Simulation summary

compound	symmetry	system	method	remark	result	observed
Ti₅Re₄Al	P4/m	-	r²SCAN	-	B_0 205 GPa	-
Sm₂Pd₃Si₅	Ibam	-	r²SCAN	-	r2SCAN plasma frequency 3.51 eV; r2SCAN resistivity of a square wire of width 8 nm at 300 K 36.6 μΩ-cm; ρ_ph(77 K) from Ziman's formula with r2SCAN 3.95 μΩ-cm; electron transport lifetime τ_tr at 300 K (Drude model, r2SCAN) 14.0 fs; phonon-limited (1/ρ)(dρ/dT) at T = 300 K from r2SCAN 0.380 % per K; ρ_max/ρ_min over crystal directions in r2SCAN 2.30	-
MgZnTe₂	P-4m2	-	r²SCAN+rVV10	-	largest eigenvalue of κ_lat (r2SCAN, phonon BTE, T = 300 K) 12.40 W/(m K)	-
Mg₈In	C2/m	spin-orbit: if heavy	r²SCAN	-	Allen-Dynes logarithmic average frequency ω_ln (r2SCAN, any SOC correction included) 16.1 meV; electron–phonon coupling constant times mean square phonon energy (r2SCAN, including any spin–orbit correction) 129 meV²	-
HoFe₂B₂(1 0 3)	I4/mmm	-	r²SCAN	-	surface energy σ 2.07 J/m²	-
Ni₄CoO₈	C2/m	-	HSE	-	average volume per atom 10.0 Å3/atom	-
stillwellite-type NdSiBO₅	P3₁	-	HSE	4f levels left out	theoretical E_gap 7.24 eV	-
NaBa₃O	P6₃/mmc	-	r²SCAN	-	net magnetization 0.00 μB per atom	-
Ba₂Ti₆O₁₃	C2/m	-	r²SCAN+U	-	net magnetization 0.00 μB per atom	-
Na₂Sn₃O₇	Pnma	-	HSE	-	theoretical direct gap E_g^dir 3.67 eV	-
Na₂AlRhO₄	C2/m	-	r²SCAN	-	theoretical E_gap 2.09 eV	-
zinc-blende CdTe	F-43m	-	r²SCAN, on the structure from r²SCANh, of the electrons alone, at long wavelengths	-	refractive index n (r2SCAN) 2.743; birefringence Δn (r2SCAN) 0.000	refractive index 2.67 (infrared)